First-principles data

At the r²SCAN level, the (11-20) surface of TaMoCN (P3m1) (7.3 Å film) shows a N(E) within ~0.2 eV of EF of 0.348 states/eV per atom.
According to GGA-PBE, the (11-20) surface of MoRuN2 (P63/mmc) (4.3 Å film) has a N(E) within ~0.2 eV of EF of 0.813 states/eV per atom.